- rutile-structured TiO2 with P-for-Ti substitutions and Ti vacancies (4 and 1, respectively, per 16 f.u.), energetically most favorable arrangement found, stress-free (P1), referred to the ideal rutile cell with a ≤ b: PBEsol on r²SCAN+rVV10 geometries (remark: not checked against measurements; the rutile cell can't hold a distortion that may lower it) mean Born effective charge of O along a -2.28 e, mean Born effective charge of O along b -2.31 e, mean Born effective charge of O along c -2.73 e
- reaction Ir(C2H4)2(Cp)* → Ir(C2H4)(Cp)* + C2H4* on Ir(111) precovered with 5.0 O per nm², simulation cell of 1.61 nm² in the surface plane: harmonic transition-state theory on rev-vdW-DF2 (remark: this method missed its lab check on clean surfaces' barriers; may be too fast, as any rise to the separated fragments isn't counted) log10 of the forward rate constant in s⁻¹ (200 °C) 1.1, log10 of the forward rate constant in s⁻¹ (300 °C) 3.5, log10 of the forward rate constant in s⁻¹ (400 °C) 5.2
- O_i in a-In-Ga-Zn-O (In:Ga:Zn = 3:1:2), site hosting a peroxo group at defect charge 0, one O having Zn and In neighbors at 1.93 and 2.44 Å respectively, its partner three In at 2.27, 2.31 and 2.32 Å: HSE06 (relaxed in HSE06) (remark: a learned potential made the glass; not checked against measurements, and a related check on crystals missed; the RPA puts such levels lower in energy; one site in one model; includes a lasting rearrangement of the glass) transition level below conduction band (0/-2) 1.10 eV
- Ge(110):H, one H on each top Ge atom, after substituting Br for 4.4 H per nm², lateral cell area of 1.36 nm²: r²SCAN+rVV10 (remark: from a provisional projection) mean ICOHP of the intact back bonds to Ge before the modification (surface Ge bonded to 1 Br of the added atoms) -5.32 eV, mean ICOHP of the intact back bonds to Ge after the modification (surface Ge bonded to 1 Br of the added atoms) -5.36 eV
- dimolybdenum nitride in No. 141, interstitial palladium (Pd_{i}) diffusion: PBEsol on r²SCAN geometries (remark: not checked against measurements; the host's order may not be its lowest; the perfect host can distort, which makes this less sure; a lower, disordered structure isn't counted) migration barrier (within the (001) plane) 2.22 eV, migration barrier (in all three dimensions) 2.22 eV, solution energy at the highest saddle (against bulk Pd) 6.43 eV
- wurtzite AlN in P63mc, O on N's site next to Y on Al's site, charge -1, atom: Y with 4 N at 2.17 to 2.88 Å and 1 O at 2.18 Å, part of the defect: r2SCAN Bader charge of Y (ground state) 1.83 e
- Si(100)-(2×1):H with one H bonded to each Si of every dimer, band of the bend of CH bonded to two C (the 6th highest in wavenumber of 9 such; one mode per cell) at the reacting site after the step Si-H* + SiPh(OMe)3 → Si-SiPh(OMe)2* + MeOH, lateral cell size 1.2 nm²: rev-vdW-DF2 (remark: the product may have lower forms) harmonic wavenumber 905 cm-1
- one NO molecule on free-standing graphene with a six-atom pore (one ring): RPBE-D3(0) on r²SCAN+rVV10 geometries (remark: r2SCAN+rVV10 missed its lab check on the few such cases measured; one such state, which may not be the lowest) energy relative to the free gas (dissociated and chemisorbed) -8.00 eV
- borosilicate glass with an atomic ratio B:Si = 4:15 (modeled as Si30B8O72), one H2O molecule, at one cell's bottleneck, in a ring of 6 Si, 2 B and 8 O atoms, centred 2.18 Å from the nearest atom of the undisturbed glass, closest contact H to O 1.62 Å, at the transition state: r²SCAN+rVV10 (remark: the glass is a bond-switching model) harmonic wavenumber of the guest with the glass held still (7th highest mode) 390 cm-1, harmonic wavenumber of the guest with the glass held still (8th highest mode) 270 cm-1
- amorphous Ga-Zn-O with Ga:Zn = 2:1, Ga atom (with a share of the trapped electrons; neighbours O at 1.91, 1.94, 1.96 and 2.05 Å; nearest metal Zn at 2.59 Å; 1.55 Å from the defect) at an O vacancy (charge 0; the missing O was bonded to 2 Ga and 1 Zn; nearest metals Zn at 1.5 Å, Ga at 1.6 Å, Ga at 1.8 Å, Ga at 3.1 Å and Ga at 3.3 Å): LAK on r²SCAN geometries (remark: such values missed their lab check; a learned potential made the glass; the sign means little, as η is near 1) quadrupole coupling C_Q of ⁷¹Ga -11.5 MHz, field-gradient asymmetry η 0.84
- (0001)-oriented α-Al2O3 with its surface hydroxylated to 15.3 bridging OH per nm², O atom (in a molecule with no bond to the surface; bonded to C; accepting 2 H bonds from O) of intact adsorbed EtCOOH, coverage 0.73 × 10¹⁴ cm⁻²: PBEsol ΔSCF on r²SCAN+rVV10 geometries core-level O 1s binding energy (from the vacuum level of the adsorbate-free surface, calibrated to one measured line) 536.61 eV, core-level O 1s binding-energy shift (relative to the substrate's own line) 2.27 eV
- amorphous In-Ga-O with In:Ga = 1:2, In atom (bonded to 5 O; to 6 O without the defect; 2.20 Å from the defect) at an O vacancy (charge 0; the missing O was bonded to 2 In and 2 Ga; nearest metals Ga at 1.5 Å, In at 1.8 Å, In at 2.2 Å, Ga at 2.5 Å and Ga at 3.7 Å): HSE06 on r²SCAN geometries (remark: such values missed their lab check, which had only other elements; a learned potential made the glass) quadrupole coupling C_Q of ¹¹⁵In -192 MHz
- initially unpassivated niobium (110) surface with sulfur adsorbed to an areal density of 19.6 atoms/nm², reaction S(g) → S(surface), lateral cell area of 0.92 nm²: r²SCAN+rVV10 (remark: this method missed its lab check; a rebuilt layer, which a real surface needn't reach) mean reaction energy (from zero up to this coverage) -5.75 eV
- solid Cr(C14H17)2 (C14H17 has SMILES Cc1cc2c(C)c(C)c(C)c(C)c2[cH-]1), molecular solid crystallizing in C2/c, primitive cell containing 2 formula units: rev-vdW-DF2 mean Cr-C bond length 2.159 Å, shortest intermolecular C-H contact 2.74 Å, shortest intermolecular H-H contact 2.19 Å, shortest intermolecular C-C contact 3.55 Å
- amorphous In-Zn oxide (In:Zn = 1:3), Zn atom (neighbours O at 1.93, 1.94 and 1.96 Å; H at 1.68 Å; nearest metal Zn at 2.70 Å; 1.68 Å from the defect) at interstitial H (charge -1; as H on metal; nearest metals Zn at 1.7 Å, In at 1.9 Å, Zn at 2.2 Å, In at 2.5 Å and Zn at 2.9 Å): r2SCAN (remark: such values missed their lab check; a learned potential made the glass; usually not the lowest form at this charge; the sign means little, as η is near 1) quadrupole coupling C_Q of ⁶⁷Zn 18.9 MHz, field-gradient asymmetry η 0.91
- gaseous Cr(CO)5(PH3), name: pentacarbonyl(phosphine)chromium: ωB97M-V//ωB97X-D3(BJ) C 2p share of the extra electron's orbital in the fragmented anion 38 %, Cr 3d share of the extra electron's orbital in the fragmented anion 28 %, O 2p share of the extra electron's orbital in the fragmented anion 18 %, P 3p share of the extra electron's orbital in the fragmented anion 6 %, share of the extra electron's orbital in the fragmented anion that lies outside the free atoms' occupied shells 6 %, root-mean-square radius of the extra electron's orbital in the fragmented anion 2.2 Å